According to N12-SX, the (001) surface of NaIBr3 (P-1) (16.1 Å film) has an IP of 7.12 eV. According to r2SCAN+D3(BJ), a nanosheet of HgSe (Pnma) (3L) has a cleavage energy E_cl of 0.48 J/m2. According to PET-MAD-S 1.6 (machine-learned potential), Y3ScGeBiTe2 (Pm) has a shear sound speed (polycrystalline) of 2.407 km/s and a θ_D^el of 260.6 K. According to DFT-PBEsol, a (11-20)-oriented surface of PbMgSe₂ (R3m) (8.0-Å-thick slab) has a computed E_g of 1.66 eV.